compound & symmetry & system & method & remark & result \\
\hline
Ni$_{3}$CoV$_{4}$Si$_{4}$ & Pmm2 & - & BEEF-vdW & doubtful: it includes the strain energy of another functional's geometry & energy of formation -0.15 eV per atom \\
Sc$_{6}$TeSe$_{4}$ & C2/m & on the lattice of Sc6TeS4 & r2SCAN meta-GGA & - & density of states within about 0.4 eV of the Fermi level 0.558 states/eV per atom \\
GaZnScO$_{4}$ & R3m & - & r2SCAN meta-GGA & - & volume 11.4 Å³ per atom \\
Mg3CdO4 & Cmmm & - & r2SCAN+rVV10 & - & energy of formation -2.52 eV per atom \\